Computed values

According to PBEsol on r2SCAN+rVV10 geometries, NaCl-type MgO supercell (16 f.u.) with 2 Sc substituting for Mg and 2 N substituting for O (lowest arrangement found, stress-free, space group Fmmm, pseudocubic axes a ≤ b ≤ c) (remark: not checked against measurements) has an average Born effective charge of Mg along the a axis of 2.02 e, a bb component of the Born effective charge tensor averaged over Mg sites of 2.01 e, a mean magnesium Born dynamical charge along c of 2.01 e, an average Born effective charge of Sc along the a axis of 3.04 e, a bb component of the Born effective charge tensor averaged over Sc sites of 3.42 e and a mean scandium Born dynamical charge along c of 3.42 e.
At the r2SCAN on HSE06 geometries level, the Ti–Li complex (Ti(Al)–Li(Al)) in 2H-AlN (charge +1, spin 1, about C1 symmetry, nucleus: Al with 4 N at 1.86 to 1.89 Å, 1.89 Å from the atom with the most spin) (remark: the ground state is unsure) shows a spin-up minus spin-down electron count in the atom's Voronoi cell of -0.004 electrons.
At the rev-vdW-DF2 on r2SCAN+rVV10 geometries level, one Ar atom in Hf2Si2O5N2 in the amorphous state (at one cell's bottleneck, in a ring of 1 Hf, 5 Si, 4 N and 2 O atoms, centred 2.06 Å from the nearest atom of the undisturbed glass, closest contact Ar to O 2.43 Å) (remark: not checked against measurements; a learned potential made the glass) shows a permeation barrier (highest point on the lowest-barrier path through the glass, relative to the free gas) of 3.13 eV.
According to r2SCAN, a Zn atom (bonded to 4 O; 3.76 Å from the defect) at interstitial H (charge -1; as H on metal; nearest metals Zn at 1.9 Å, In at 2.0 Å, Zn at 2.1 Å, Zn at 2.8 Å and In at 3.3 Å) in a-InZnO (In:Zn = 2:1) (remark: such values missed their lab check; a learned potential made the glass; usually not the lowest form at this charge) has a QCC C_Q for Zn-67 of 12.6 MHz and a η_Q of 0.48.
According to r2SCAN, Cr at the fcc Ir Σ5 (310)[001] symmetric tilt GB (most favorable segregation site, 1 solute per 0.94 nm²) has a distance from the Cr solute to the nearest Ir atom of 2.59 angstrom, a QTAIM charge of the Cr solute of 1.15 e, a Hirshfeld-projected local moment on the Cr impurity atom of 2.06 μ_B and a volume of the Voronoi polyhedron around the Cr solute of 13.8 Å^3.
At the RPBE ΔSCF on r2SCAN+rVV10 geometries level, a Cl atom (in Cl3Si; bonded to Si) of the adsorbed product of the step SiCl4 → SiCl3* + Cl* on bare Co(0001) slab (θ = 1.19 nm⁻²) (remark: not checked against measurements; the product may have lower forms) shows a Cl 2p3/2 BE shift (after adding the work function of the surface without adsorbates, reference: Cl attached to Si in SiCl4 vapor) of -2.92 eV.
At the harmonic transition-state theory on r2SCAN+rVV10//rev-vdW-DF2 level, scission of surface-bound Hf(NH)I into surface-bound HfI and NH on the Hf/N termination of HfN(100) (remark: the same calculation in rev-vdW-DF2 missed its lab check on barriers; the saddle is mainly another motion than the bond's breaking) shows a base-10 logarithm of the forward reaction rate constant in s⁻¹ at 200 °C of -17.8, a base-10 logarithm of the forward reaction rate constant in s⁻¹ at 300 °C of -12.6, a base-10 logarithm of the forward reaction rate constant in s⁻¹ at 400 °C of -8.9 and a log10 of the backward rate constant in site⁻¹ s⁻¹ at 300 °C and unit coverages of 6.8.
At the G₀W₀@r2SCAN + r2SCAN relaxation energies level, Pt at an interstitial site in LiNbO3-type LiO3Ta (remark: a lower state may be missing; spin-orbit coupling matters here, and is left out; less sure for a partly filled d or f shell; the host's gap is unsure; the guest may have taken a host atom's site; not converged with the cell's size; not checked against measurements) shows a (2+/0) charge transition level above the VBM of 3.48 eV.
According to optB86b-vdW, a bilayer of α-In2Se3-type Al2Se3 (fourfold side down) sliding from AbBcA BaAcB to AbBcA CbBaC stacking (stacking order: bottom → top, anions: uppercase) (remark: not checked against measurements; rough, as the gap is nearly or fully closed; sensitive to the choice of valence shells; a change to the β form may be easier than sliding) has a sliding barrier (out of AbBcA BaAcB stacking) of 15.67 meV per unit cell, a sliding barrier per area (out of AbBcA BaAcB stacking) of 1.279 meV/Å² and a sliding barrier (out of AbBcA CbBaC stacking) of 13.76 meV per unit cell.
According to r2SCAN-D4/SMD//B3LYP-D4, the aqueous cleavage of the Si-Ge bond of Si(GeH3)(OH)F-GeH3 (a cluster model of SiGe) by HF2⁻ (3 further explicit waters, etchant at 1 mol/L, associative path) (remark: this method missed its lab check; the change with temperature is unreliable; the vibrations don't confirm a saddle; ωB97M-V's barriers for Ge and SiGe are far above those from measured etch rates) has a log10 of the Eyring rate constant per bond (s⁻¹) at 80 °C and 1 M etchant of 6.4.
According to r2SCAN, an O atom (bonded to 1 Ga and 2 Zn; 1.92 Å from the defect) at an O vacancy (charge +2; the missing O was bonded to 3 Zn; nearest metals Zn at 1.8 Å, Zn at 1.9 Å, Ga at 3.0 Å, Ga at 3.1 Å and Ga at 3.2 Å) in a-GaZnO (Ga:Zn = 1:2) (remark: such values missed their lab check; a learned potential made the glass; includes a lasting rearrangement of the glass) has a ¹⁷O C_Q of -4.57 MHz and a η_Q of 0.77.
At the rev-vdW-DF2//r2SCAN+rVV10 level, the etch step *TaBr + *Br → TaBr2(g) (the Ta is an adatom, and takes Br from the terrace) on Ta(110) with a terrace Br density of 0.8 per nm² (surface unit cell of 1.23 nm²) (remark: not checked against measurements; its electronic state is in doubt; the open-shell product is less sure) shows a net reaction energy after product desorption of 6.23 eV.
At the PBEsol on r2SCAN geometries level, an extra Ag atom in amorphous In2O3 (charge +1, Fermi level at mid-gap, mean over cells' lowest sites) (remark: not checked against measurements; a learned potential made the glass) shows a formation energy in the Ag-rich limit (bulk Ag reference) of 0.24 eV and a dissolution energy with respect to a free Ag atom of -2.85 eV.
According to HSE06-D3(BJ)//r2SCAN+rVV10, the etch step (*Ge)(*GeH)2GeH + Br(g) → (*Ge)(*GeH)2Ge• + HBr(g) (Br• taking H) on Ge(110), with one H on each top Ge atom (1.36 nm² cell) (remark: not checked against measurements; other bonds change too; without the halogen atom's spin-orbit coupling) has a ΔE_rxn with reactants and products at infinite separation of -0.80 eV and a ΔE (separated reactants → adsorbed products) of -1.14 eV.
At the DD-PBE0 on HSE06 geometries level, the vacancy–Li complex (V(N)–Li(Ga)) in wurtzite GaN in P63mc (charge 0, spin 1/2, about Cs symmetry, nucleus: Ga with 4 N at 1.93 to 1.98 Å, 6.21 Å from the atom with the most spin) (remark: this charge is never the stable one; rough, as it's sensitive to the k-mesh; the isotropic part lacks core polarization) shows a ⁶⁹Ga isotropic hyperfine coupling of 18.9 MHz and a dipolar hyperfine coupling T(⁶⁹Ga) (A∥ = A_iso + 2T) of 1.23 MHz.
At the PBE0-D3(BJ)//ωB97X-D3(BJ) level, the gas-phase dissociation Ru(CO)4(py) → Ru(CO)4 + pyridine (py: pyridine) (remark: not checked against measurements) shows a BDE at 0 K of 1.06 eV.
At the PBEsol level, migration of the Au(W)–V(W) pair in W in Im-3m (path: the lowest for long-range travel) (remark: this method missed its lab check) shows a migration volume ΔV_m = ∂E_m/∂P of 1.0 Å^3, a dE_m/dε for in-plane biaxial strain, (110) plane (ε > 0 in tension, min. over orientations) of -80 meV/%, a dE_m/dε for in-plane biaxial strain, (110) plane (ε > 0 in tension, max. over orientations) of 59 meV/%, a smallest signed change in migration barrier per unit tensile strain over all orientations, uniaxial stress along [100] of -17 meV/% and an upper limit over orientations of the slope of hopping barrier versus tensile strain, uniaxial loading along [100] of 8 meV/%.
According to HSE06 on r2SCAN geometries, a Ga atom (neighbours O at 1.81, 1.83, 1.85 and 1.87 Å; nearest metal Zn at 3.17 Å; 2.56 Å from the defect) at interstitial H (charge +1; as a hydroxyl; nearest metals Ga at 2.4 Å, Zn at 2.5 Å, Ga at 2.6 Å, Zn at 3.1 Å and Zn at 3.1 Å) in a-GaZnO (Ga:Zn = 1:1) (remark: such values missed their lab check; a learned potential made the glass; includes a lasting rearrangement of the glass) has a nuclear quadrupole coupling constant C_Q of ⁷¹Ga of -14.1 MHz and a η_Q of 0.72.
According to B3LYP-D4/C-PCM, the second transition state in the aqueous cleavage of the Ti-N bond of Ti(OH)3-NHTi(OH)3 (a cluster model of the oxidised surface of a nitride of Ti) by H2O2 (keeping its O-O bond) (3 further explicit waters, etchant at 1 mol/L, a path on which the metal first binds the new group; at this point: H transfer) has an imaginary frequency (absolute value) of 327 1/cm.
According to HSE06, an O vacancy near the interface of amorphous HfO2 on amorphous In2O3 (0.6 Å into the amorphous In2O3 from interface 1, at a site bonded to 1 Hf + 2 In) (remark: one site in one model) has a net spin moment, q = +1 of 1 μ_B, a d_min(In–In) across the vacancy, q = +1 of 3.22 angstrom and a largest Hirshfeld-projected spin on any one atom, an In atom, charge state +1 of 0.31 μ_B.
According to r2SCAN ΔSCF on r2SCAN+rVV10 geometries, a Cl atom (in Cl2Hf; bonded to Hf, and to Hf of the surface; accepting an H bond from O) of the adsorbed product of the step O-H* + O-HfCl3* → (O)2HfCl2* + HCl (earlier: HfCl4 binds at O-H and loses Cl as HCl) on hydroxylated monoclinic HfO2(001), with 7.6 bridging OH per nm² (coverage 0.95 per nm²) (remark: not checked against measurements; the product may have lower forms) has a Cl 2p3/2 binding energy shift relative to Cl bonded to Hf in gas-phase HfCl4 of -2.05 eV, an initial-state contribution to the chlorine 2p3/2 chemical shift from chlorine bonded to hafnium in HfCl4 vapour of -0.86 eV and a Cl 2p3/2 core-level shift minus its initial-state part, relative to Cl bonded to Hf in gas-phase HfCl4 of -1.19 eV.
At the r2SCAN level, an O atom (bonded to 2 In and 2 Zn; to 1 In and 2 Zn without the defect; 3.90 Å from the defect) at an O vacancy holding two H (charge +2; as one H on metal and a hydroxyl; the missing O was bonded to 1 In and 3 Zn; nearest metals In at 1.9 Å, Zn at 2.2 Å, Zn at 2.2 Å, Zn at 2.3 Å and In at 3.3 Å) in a-InZnO (In:Zn = 1:3) (remark: not checked against measurements; a learned potential made the glass; without the cell's charged background, about 0.2 eV higher per unit of positive charge; with the core hole its sign may differ) shows an O 1s binding energy shift without final-state effects, relative to the O average in the defect-free film of -0.32 eV and an O 1s binding energy shift in the initial-state approximation, relative to the same atom without the defect of 0.00 eV.
At the PBE0-D3(BJ)/SMD//B3LYP-D4 level, the aqueous Si-H bond oxidation of SiH3-H by H2O2 (with HCl) (3 extra explicit H2O, preassociated etchant at 1 mol/L, concerted oxidation) (remark: this method missed its lab check; the change with temperature is unreliable; another saddle is lower in this method) shows a per-bond log10 TST rate (rate in s⁻¹) for 1 M preassociated etchant at T = 80 °C of -8.3.
At the ωB97X-D3(BJ) level, the gas-phase formation of WH2Br3 and HBr from WHBr4 and H2 by protonolysis shows a new W–H bond length in the first product of 1.66 angstrom, a W-H Mayer BO (bond formed, product 1) of 0.92, a q_Hirshfeld(W) in product 1 of 0.35 e, a new H–Br bond length in the second product of 1.42 angstrom and a MBO(H–Br) for the new bond in the second product of 0.99.
According to r2SCAN+rVV10//rev-vdW-DF2, AlCp adsorbed on Al-terminated Ni2Al3(10-11) (remark: the same calculation in rev-vdW-DF2 missed its lab check) has a formation energy (against AlCp(g)) of -1.94 eV and a formation energy, ΔE_form, using solid Al, CH4 gas and H2 gas as references of 5.81 eV.
At the LDA level, HfO2:Y,W (6.25 and 3.12 cat%, respectively) in the monoclinic P21/c phase (zero pressure, one Hf29Y2WO64 SQS) shows a one third of the trace of the static dielectric tensor at fixed strain of 18.0, a smallest principal component of the clamped static dielectric tensor of 14.5, an intermediate principal static κ at fixed strain of 18.8 and a largest principal static ε_r at constant strain of 20.8.
At the r2SCAN level, the Cl–Ca complex (Cl(O)–Ca(Zr)) in monoclinic O2Zr in P21/c (charge -1, on the O site with 3 Zr at 2.05 to 2.16 Å, atom: Cl with 4 Zr at 2.43 to 3.25 Å, 9 O at 2.62 to 3.03 Å and 1 Ca at 2.66 Å, part of the defect) shows a Cl Bader charge q (ground state) of -0.70 e.
At the r2SCAN with HSE06 band edges + a polaron self-interaction correction level, Sb substituting for C in CN4Si2 in Aea2 (remark: such peaks were too low in GaN; this method missed its lab check on levels) shows an emission maximum assuming radiative electron capture by a center of charge 0 of 2.77 eV.
At the TASK level, an O vacancy with 2 N in place of 2 O beside it near the interface of amorphous HfO2 on amorphous SiO2 (1.2 Å into the amorphous HfO2 from interface 1) (remark: one site in one model; involves a charge at which two N have bonded as N2 or its anion; the defect moves or rebonds away from this site; an unsure charge correction; the same calculation in HSE06 missed its lab check) shows an E(+6/+5) − E_V, with E_V of amorphous HfO2 of 1.32 eV.
At the HSE06 level, Bi substituting for Y in C-type O3Y2 (charge +1, spin 1/2, on the Y site with 6 O at a mean 2.28 Å, about S6 symmetry, nucleus: Y with 6 O at 2.22 to 2.37 Å, 3.55 Å from the atom with the most spin, mean of 6 alike) (remark: this charge is never the stable one; the isotropic part lacks core polarization) shows a ⁸⁹Y principal hyperfine coupling constant (smallest in magnitude) of 0.43 MHz, a ⁸⁹Y principal hyperfine coupling constant (intermediate in magnitude) of 0.67 MHz and a largest-magnitude principal component of A(⁸⁹Y) of 0.82 MHz.
At the HSE06 ΔSCF on r2SCAN+rVV10 geometries level, an Al atom (bonded to 2 C and Cl, and to F of the surface) of intact adsorbed AlMe2Cl on amorphous SiO2 with 4.1 F per nm² (coverage 0.69 per nm²) (remark: not checked against measurements; one small patch, and a learned potential made the glass; the surface is metastable, as it has a lower form; at best metastable, as a reacted form is lower) shows an Al 2p3/2 core-level shift (CLS) referenced to Al coordinated by 2 C and Cl in the free AlMe2Cl molecule of -0.87 eV.
At the HSE06 ΔSCF on r2SCAN geometries level, the metal atom (of those within 4 Å) whose 1s level changes most at interstitial H (charge +1) in a-In–Ga–Zn–O with cation ratio In:Ga:Zn = 1:4:1 (remark: not checked against measurements; a learned potential made the glass; some sites include a lasting rearrangement of the glass) shows a dispersion (1 s.d.) of gallium 2p core-level shifts among the 24 such sites occupied by gallium of 0.24 eV and a dispersion (1 s.d.) of zinc 2p core-level shifts among the 5 such sites occupied by zinc of 0.50 eV.